Simulation summary

With SCAN+rVV10, we obtain for a Zn atom occupying an Al lattice site (site 2 of 5) in GaAl5As4Sb2 in P3m1 (1 in 20) (remark: doubtful: the moment doesn't fit the electron count, so bands are partly filled on this k-mesh) a net μ_spin per cell of 0.552 μB and a largest local magnetic moment (spin contribution) of 0.022 μB.
With DFT (PBEsol), we obtain for a Hf atom occupying a Ti lattice site (13-fold site) in Ti4Rh3Co in P4/mmm (1 in 16) (remark: doubtful) a net μ_spin per cell of 2.944 μB.
Calculations on a Sb atom occupying a W lattice site in Ba2WO5 in Pnma (1 in 4) with DFT (PBEsol) yield a net μ_spin per cell of 1 μB and a largest local magnetic moment (spin contribution) of 0.159 μB.
Calculations on a neutral Si vacancy in Co4ZnSi3 in R3 (32-atom cell) with r2SCAN meta-GGA (remark: doubtful) yield a net μ_spin per cell of 12.12 μB.
Calculations on an Al atom occupying a Ge lattice site in Ag2FeGeSe4 in Pm (1 in 4) with SOGGA (remark: doubtful) yield a net μ_spin per cell of 0.048 μB and a largest local magnetic moment (spin contribution) of 3.254 μB.
Calculations on a Cl atom occupying an O lattice site (site 1 of 2) in orthorhombic CsH2AsO4 (1 in 16) with MS2 yield a net μ_spin per cell of 1 μB and a largest local magnetic moment (spin contribution) of 0.242 μB.
With DFT (PBEsol), we obtain for a N atom occupying an O lattice site (site 3 of 8) in Y2TaNbO8 in P1 (1 in 24) (remark: doubtful: it relaxed to a cell whose proportions differ from the given one's by over 8%) a net μ_spin per cell of 1 μB and a largest local magnetic moment (spin contribution) of 0.570 μB.
With r2SCAN meta-GGA, we obtain for a Nb atom occupying a U lattice site in K2UO4 in Cmmm (12.5% Nb) a net μ_spin per cell of 1 μB and a largest local magnetic moment (spin contribution) of 0.206 μB.